DFT results

| Formula | Space group | System | Functional | Electronic density of states near the Fermi level (within about 0.4 eV) [states/eV per atom] |
|---|---|---|---|---|
| hexagonal TaNb2AlB8 | P6/mmm, no. 191 | S_B center (site 2 of 2), 1 in 32 | PBEsol | 0.288 |
| tetragonal Mg3TiRh4 | P4/mmm, no. 123 | - | MS-PBEl | 0.394 |
| tetragonal Sr4PtAg | P4/mmm, no. 123 | Pt_i^0 center, 24-atom cell | SG4 | 0.574 |
| trigonal TaWMo2C4 | P3m1, no. 156 | B_C center (next to 3 Ta and 3 W), 1 in 16 | r²SCAN | 0.369 |